{"formula": "Rb3SrZn2F9", "sg": "P-3m1", "xc": "r²SCAN", "Rb 4p orbital occupancy per atom": 6.0, "occupied Rb 4p band centre relative to the VBM [eV]": -8.00, "Zn 3d orbital occupancy per atom": 10, "occupied Zn 3d band centre relative to the VBM [eV]": -2.87, "F 2p orbital occupancy per atom": 5.8, "occupied F 2p band centre relative to the VBM [eV]": -2.08}
{"formula": "Sc3Zn2In4", "sg": "C2/m", "xc": "r²SCAN", "Bader volume averaged over Sc sites [Å³]": 13.5, "Bader volume averaged over Zn sites [Å³]": 19.7, "Bader volume averaged over In sites [Å³]": 26.7}
{"formula": "Tl2Re3S6", "sg": "C2/c", "xc": "r²SCAN", "E_f [eV atom⁻¹]": -0.63}
{"formula": "Zr5Ge2", "sg": "C2/c", "xc": "r²SCAN", "ωp [eV]": 1.86, "√⟨v_F²⟩ [×10⁵ m/s]": 1.96, "ρλ [×10⁻¹⁶ Ω m²]": 29.9, "minimum plasma frequency [eV]": 1.74, "maximum plasma energy ħω_p [eV]": 1.99, "ρλ along the most favorable axis [×10⁻¹⁶ Ω m²]": 26.7}
{"formula": "NbNi12Zn3", "sg": "P4/mmm", "xc": "r²SCAN", "net magnetization [T]": 0.24, "spin polarization of the density of states at the Fermi level [%]": -68}
{"formula": "NdCuGa3", "sg": "I4mm", "xc": "r²SCAN", "ε2^inter(0.5 eV)": 36, "ε2^inter(0.75 eV)": 46, "ε2^inter(1 eV)": 37, "ε2^inter(1.25 eV)": 41, "ε2^inter(1.5 eV)": 28, "ε2^inter(2 eV)": 31}
{"formula": "K3Sc2MoO6", "sg": "C2/m", "xc": "r2SCAN+U shifted to the HSE06 gap", "refractive index at 589 nm normal to the ab plane": 1.96, "index of refraction for a-polarized light (589 nm)": 2.08, "refractive index nb at 589 nm": 2.08}
{"formula": "YPt6Sb", "sg": "P4/mmm", "xc": "r²SCAN", "computed SOC-corrected band gap [eV]": 0.00}
{"formula": "α-Li2MnSnS4", "xc": "r²SCAN", "C44 [GPa]": 15.6, "C55 [GPa]": 14.2, "C66 [GPa]": 16.9}
{"formula": "La2NiGa8", "sg": "P4/mmm", "xc": "r²SCAN", "PDOS(EF) of lanthanum 5d orbitals per eV per atom of La": 0.49, "PDOS(EF) of lanthanum 4f orbitals per eV per atom of La": 0.12, "PDOS(EF) of nickel 3d orbitals per eV per atom of Ni": 0.46, "PDOS(EF) of gallium 4s orbitals per eV per atom of Ga": 0.060, "PDOS(EF) of gallium 4p orbitals per eV per atom of Ga": 0.27}
{"formula": "VFeCoRu", "sg": "Pmmm", "xc": "HSE06", "computed E_gap [eV]": 0.00}
{"formula": "MgNi2In", "sg": "P4/mmm", "xc": "r²SCAN", "Bader volume averaged over Mg sites [Å³]": 5.4, "Bader volume averaged over Ni sites [Å³]": 17.1, "Bader volume averaged over In sites [Å³]": 17.9}
{"formula": "CaSnGe", "sg": "P3m1", "xc": "r²SCAN", "PDOS(EF) of calcium 3d orbitals per eV per atom of Ca": 0.032, "PDOS(EF) of tin 5s orbitals per eV per atom of Sn": 0.026, "PDOS(EF) of tin 5p orbitals per eV per atom of Sn": 0.050, "PDOS(EF) of germanium 4s orbitals per eV per atom of Ge": 0.022, "PDOS(EF) of germanium 4p orbitals per eV per atom of Ge": 0.060}
{"formula": "K2PdRh2O6", "sg": "C2/m", "xc": "r²SCAN", "nearest-neighbour Pd–O distance [Å]": 2.04, "nearest-neighbour Rh–O distance [Å]": 2.05, "nearest-neighbour K–O distance [Å]": 2.67}
{"formula": "ScNi4In", "sg": "F-43m", "xc": "r²SCAN", "volume per atom [Å³/atom]": 13.3}
{"formula": "MgGeF4", "sg": "C2", "xc": "r2SCAN+rVV10", "avg. Bader charge (Mg) [e]": 1.80, "avg. Bader charge (Ge) [e]": 1.52, "avg. Bader charge (F) [e]": -0.83}